Calculated properties

HSE06 gives a Cu-for-La substitution (Cu_La) in hexagonal La2O3 (charge +2, spin 1, about C1 symmetry, nucleus: La with 7 O at 2.33 to 2.78 Å, 2.78 Å from the atom with the most spin, mean of 2 alike) (remark: a lower, rearranged state exists; the isotropic part lacks core polarization) a smallest-magnitude principal value of the ¹³⁹La hyperfine tensor of -5.46 MHz, a ¹³⁹La A-tensor principal component (intermediate in magnitude) of -5.81 MHz and a largest-magnitude principal value of the ¹³⁹La hyperfine tensor of -7.39 MHz.